compound; space group; case; method; enthalpy of formation [eV per atom]
Hg₅ZnP₂O; No. 24; no spin; r2SCAN+rVV10; -0.03